Simulation summary

Formula; Space group; Theory; Remark; Bulk modulus [GPa]
Sc2OS2; Cmc21; rVV10; -; 102
Ti2Pt2GeSn; R3m; PET-OMAD-S (machine-learned potential); -; 150
TaWMo₂C₄; Pmm2, No. 25; PET-OMat-S (machine-learned potential); -; 334
NbMnFeSn; F4̄3m, No. 216; DFT (LDA); -; 237
TiFeIrZn; F4̄3m, No. 216; MACE-MPA-0 (machine-learned potential); -; 184
Ta₂W₃Mo₄; P3̄m1, No. 164; DFT-PBEsol; -; 279
Ni₂VPO₇; Cm, No. 8; DFT-PBEsol; -; 140
Cs5RbCl2Br4; C2/m; HSE12; -; 12
wolframite-type MgMoO₄; -; DFT-PBEsol; -; 137
In₃Ga₃SSe₅; Cm, No. 8; SevenNet-0+D3(BJ) (machine-learned potential); -; 28
Cd₃IrAu₂; P4/mmm, No. 123; DFT-PBEsol; doubtful: it relaxed to a cell whose proportions differ from the given one's by over 8%; 137
Pd₅Cd; Cmmm, No. 65; PET-OMat-S (machine-learned potential); -; 142
CsRb₂Na₃Sb₂; R3̄m, No. 166; DFT-PBEsol; -; 11
Mn₃HgS₂Te₂; P3m1, No. 156; PET-OMat-S (machine-learned potential); not the ground state; 40
Ga₄Al₃P₃Sb₄; R3m, No. 160; DFT-PBEsol; -; 62
AuTaO₃; R3̄c, No. 167; N12; -; 217
MoPd₈; I4/mmm, No. 139; EAM (force field); -; 171
RbLi₂AsBr₆; R3̄, No. 148; PET-OMAD-S (machine-learned potential); -; 13